cubic gallium(III) arsenide, nearest-neighbor Zn_Ga–V_Ga pair, total magnetic moment 1 μB for q = -1 and 0 μB for q = -2 | HSE (remark: the same atoms are lower as another defect; the spin is unsure; the pair isn't bound at some charges; such energies were too low in their lab check) | vertical emission energy if radiative (electron capture at charge -1) 0.63 eV | vertical photoionization energy (hole release from charge -1) 0.72 eV
4H-SiC (P63mc), interstitial Ru, net spin 0 μB at charge 0 and 1 μB at charge -1 | HISS (remark: one charge is never the lowest (negative U); such values missed their lab check) | vertical emission energy if radiative (electron capture at charge 0) 0.28 eV | vertical photoionization energy (electron release from charge -1) 1.77 eV | vertical emission energy if radiative (hole capture at charge -1) 1.91 eV | vertical photoionization energy (hole release from charge 0) 3.40 eV